Crystal & Case & Method & Remark & Isotropic ¹³C hyperfine coupling constant [MHz] & b(¹³C) (where A∥ = a + 2b) [MHz] \\
\hline
diamond (C) & N-N pair (N$_\text{C}$–N$_\text{C}$), charge +1, spin 1/2, about D3d symmetry, nucleus: C with 1 N at 1.48 Å and 3 C at 1.53 to 1.55 Å, 1.48 Å from the atom with the most spin, mean of 6 alike & r2SCAN on HSE06 geometries & in a test radical the isotropic part was over 25% off the all-electron value & -14.5 & 1.28 \\